DFT results

With r2SCAN, we obtain for Cr2Ga (I4/mmm) a lowest optical phonon at the zone centre (negative if imaginary) of 211.5 cm⁻¹.
Calculations on Sr₂PbSnO₆ (strontium lead tin oxide) (Fm3̄m) with HSE06 yield a calculated smallest direct gap of 1.062 eV.